[BEEF-vdW] monoclinic SrCa₅Ag₆ (space group P2/m), neutral Ca vacancy (site 1 of 3), pure-element reservoirs, 24-atom supercell (remark: doubtful: it includes the strain energy of another functional's geometry): ΔEf = 0.84 eV
[HSE06] cubic CaPtP (space group P2₁3), neutral interstitial N, pure-element reservoirs, 24-atom supercell (remark: doubtful: it includes the strain energy of another functional's geometry): ΔEf = 1.04 eV